Computed values

Formula, Symmetry, Functional, Result
C₈H₁₄CdO₁₂, "P1̄, No. 2", r2SCAN+rVV10 shifted to the HSE06 gap, photon energy hν at the 1 per micron onset of direct absorption 4.85 eV; calculated absorption threshold measured from the band-gap energy 0.31 eV; photon energy hν at the 10 per micron onset of direct absorption 5.16 eV; direct absorption coefficient at 589 nm 0.00 per μm; theoretical maximum power conversion efficiency of a 0.5 μm thick solar cell from direct absorption 0.0 %
Pd₅Mg₂Si, "Pbam, No. 55", r2SCAN, Pd 4d electron count per atom (filled states) 9.5; occupied Pd 4d band center relative to the Fermi level -3.44 eV; Si 3p electron count per atom (filled states) 3.0; occupied Si 3p band center relative to the Fermi level -4.36 eV
CeHPo, "P6̄m2, No. 187", r2SCAN, n-type DOS effective mass 6.3 m_e; Nc at 300 K 4e+20 cm⁻³; E(next same-spin CB) − E(lowest CB) 0.00 eV; hole eff. mass 10 m_e; DOS effective mass m*_DOS (holes) 8.3 m_e; NV (300 K) 6e+20 cm⁻³
chromium monogermanide, "Amm2, No. 38", r2SCAN, mean atomic volume 16.2 Å^3/atom
Ba(ClO₄)₂·3H₂O, "P6₃/m, No. 176", r2SCAN, bulk/shear modulus ratio 2.66; speed of sound (longitudinal) 3.75 km s⁻¹; S-wave velocity VS 1.87 km s⁻¹; Debye velocity 2.10 km s⁻¹; Debye temperature (ΘD) 281 K; κ_min 0.84 W/(m K)
Rb4RhO4, I4/m, HSE06, calculated direct band gap 2.69 eV
RaTe₃, "P4̄2₁m, No. 113", r2SCAN+rVV10, dNN(Te–Te) 2.80 Å; shortest Ra–Te bond length 3.68 Å
Ge₂N₃H, "Cmc2₁, No. 36", r2SCAN, electron effective mass m* 0.31 m_e